DFT results

We ran r2SCAN+rVV10 on Fm-3m Al (110) on a F-43m ZnSe (110) substrate (remark: this method failed a lab check: work of separation) and found that its work of separation is 0.755 J/m^2.
We ran r2SCAN+rVV10 on C2/m CuAl(10-1) on Fm-3m SrO(100) (remark: this method failed a lab check: work of separation) and found that its work of separation is 1.27 J/m^2.
When I-42d CuGaS2 (103) on a Cmc21 Al4CO4 (110) substrate is calculated with r2SCAN+rVV10, the work of separation is 0.966 J/m^2, the closest atomic contact across the interface is 1.87 Å and the dipole-induced potential shift at the interface is 0.667 eV.
When Fm-3m Co(100) on R-3m SrZrN2(10-14) is calculated with r2SCAN+rVV10 (remark: this method failed a lab check: work of separation), the work of separation is 1.49 J/m^2.
When F-43m BeS (110) on a Pna21 CdP2 (010) substrate is calculated with r2SCAN+rVV10, the work of separation is 0.458 J/m^2, the closest atomic contact across the interface is 2.23 Å and the dipole-induced potential shift at the interface is 0.487 eV.
When Fm-3m ScS (100) on a Pm-3m YZn (100) substrate, coincidence cell 2 is calculated with r2SCAN+rVV10, the work of separation is 2.00 J/m^2, the closest atomic contact across the interface is 2.70 Å and the contact potential difference (CPD) is -0.305 eV.
When P4/mmm NbIr (101) on a Pm-3m PaIr3 (111) substrate is calculated with r2SCAN+rVV10, the work of separation is 5.27 J/m^2, the closest atomic contact across the interface is 2.70 Å and the contact potential difference (CPD) is -0.0264 eV.
When P63/mmc Li3P (0001) on an I41/a CaWO4 (001) substrate is calculated with r2SCAN+rVV10, the work of separation is 0.642 J/m^2, the closest atomic contact across the interface is 1.87 Å and the dipole-induced potential shift at the interface is -0.442 eV.